First-principles data

La3Cs3Te2S4 in P1 by TM => heat of formation -1.80 eV atom⁻¹